DFT results

[MACE-MPA-0 (machine-learned potential)] trigonal ThHf2O6 (thorium hafnium oxide) (space group P-31m), point defect V_O×, 27-atom cell, from the pure elements: formation energy = 6.90 eV
[GGA-PBEsol] AgCuIn4 (space group I422), neutral Ag-on-Cu antisite, 24-atom cell, from the pure elements: formation energy = -0.20 eV
[GGA-PBE] hexagonal TiSiC2 (space group P63mc), point defect V_Ti×, 32-atom cell, from the pure elements: formation energy = 7.10 eV
[GGA-PBE] monoclinic Ge4STe3 (space group Pm), point defect V_Ge× (site 3 of 4), 32-atom cell, from the pure elements: formation energy = 0.82 eV